Crystal	Functional	Remark	Result
CuAl–BAs (001) interface	r2SCAN with HSE06 band edges	this method failed its lab check	electron barrier 1.18 eV; hole barrier 0.58 eV
F-43m CdSe(110) on F-43m CdS(110)	r2SCAN+rVV10 with dielectric-dependent hybrid r2SCAN band edges	this method missed its lab check	conduction offset (film less substrate) -0.18 eV
PdGa (100) [P2_13] deposited on InI (010) [Cmcm]	r2SCAN+rVV10 with HSE06 band edges	this method failed a lab check: a barrier's change between two metals on one substrate	electron barrier 0.55 eV; hole barrier 0.87 eV
Te (10-10) [P3_121]/BaTiO3 (210) [P4mm] heterostructure	r2SCAN+rVV10 with HSE06 band edges	-	valence offset (film less substrate) 2.07 eV; conduction offset (film less substrate) -0.80 eV
film of crystalline IrZn on amorphous ZrO2, with 7 O/nm² at the interface	r2SCAN with HSE06 band edges	a learned potential made the glass; doubtful	hole barrier 2.702 eV
P-62m Pd2Si(11-21) on I-42d CuAlTe2(110)	r2SCAN+rVV10 with HSE06 band edges	this method failed a lab check: a barrier's change between two metals on one substrate	electron barrier 1.42 eV; hole barrier 0.69 eV
Bi (0001)/anti-CdI2-type Ta2C (01−12) interface	r2SCAN+rVV10	-	work of separation 2.05 J/m²; work of adhesion (at most twice the metal's surface energy) 0.62 J/m²; contact angle 0 degrees; spacing 1.58 Å
Cmcm TaB(001) on Fm-3m ZrO2(111)	r2SCAN+rVV10	-	shortest distance across 2.03 Å; interface dipole 0.06 eV
Ir2P–Ge (111) interface	r2SCAN with HSE06 band edges	this method failed its lab check	electron barrier 0.54 eV; hole barrier 0.11 eV
Cu (111)/cubic perovskite-type SrMoO3 (110) interface	r2SCAN+rVV10	-	work of separation 1.42 J/m²; work of adhesion (at most twice the metal's surface energy) 1.42 J/m²; contact angle 104 degrees; spacing 1.71 Å
Co2Si–Si (111) interface, with segregated Cl	r²SCAN	-	interface energy 0.17 J/m²
film of crystalline Hf3TaN4 on amorphous Al2O3, with 7 O/nm² at the interface	r²SCAN	a learned potential made the glass	work function of the parted electrode 4.959 eV